Simulation summary

Calculations on AlBAsSb (Pmm2, No. 25) (+3% strain applied along the [001] axis) with GGA-PBEsol yield a DOS within ~0.2 eV of E_F of 0.140 states/eV per atom, an elastic strain energy of 6.883 meV atom⁻¹ and a uniaxial tensile stress (negative in compression) of 3.401 GPa.

Calculations on YTlSSe (P6̄m2, No. 187) with r²SCAN yield a static dielectric constant ε_0 of 22.0.

Calculations on Ca₂SnTe₃ (P3̄m1, No. 164) with HSE yield a theoretical band-gap energy of 1.78 eV.

With GGA-PBEsol, we obtain for AlB₂N₃ (Imm2, No. 44) a frequency of the lowest Γ-point optical mode (negative values denote imaginary frequencies) of 349.9 cm^-1, an isotropic average of the lattice thermal conductivity tensor at 300 K of 151.8 W/m·K and a mean phonon thermal conductivity κ_ph at 300 K, excluding phonon-isotope scattering of 161.0 W/m·K.

With LDA, we obtain for GeSi₂ (I4̄m2, No. 119) a theoretical min. direct gap of 0.498 eV.

With optB86b-vdW, we obtain for HfGeO₄ (I4₁/a, No. 88) a theoretical min. direct gap of 4.489 eV.

With WC, we obtain for Ba₂GeSe₄ (Ama2, No. 40) (-0.8% equibiaxial strain in (001)) a theoretical min. direct gap of 1.902 eV.

Calculations on Y3TaO7 (Cmcm) with r2SCAN+D3(BJ) yield a relative permittivity ε_r (electronic contribution, averaged over directions) of 4.243 and a n_avg (long-wavelength limit, mean over directions) of 2.060.

Calculations on PdS₂Cl₆ (P1̄, No. 2) (at 2 gigapascals) with r2SCAN+D3(BJ) (remark: doubtful: it relaxed to a cell whose proportions differ from the given one's by over 8%; without LO-TO splitting) yield a highest Γ-point phonon frequency of 503 cm^-1.

With LDA, we obtain for MgScPtAu (F4̄3m, No. 216) a compression modulus of 136 GPa.

Calculations on NaCaP (F4̄3m, No. 216) with mBEEF (remark: doubtful) yield a hole eff. mass (directional harmonic avg.) of 3.495 m₀.

Calculations on MgPd₂Ag (P4/mmm, No. 123) with GGA-PBEsol (remark: without LO-TO splitting) yield a highest Γ-point phonon frequency of 277 cm^-1.